DFT results

PBE+D3(BJ) run on hexagonal ZrSSe (space group P6_3mc, hexagonal) (remark: doubtful) finished: near-Fermi-level density of states (DOS, window half-width ≈ 0.4 eV) = 0.251 states/eV per atom
DFT (PBE) run on Ta2TiC3 (space group P-3m1), (10-10) surface, 5.4 Å film finished: near-Fermi-level density of states (DOS, window half-width ≈ 0.2 eV) = 0.634 states/eV per atom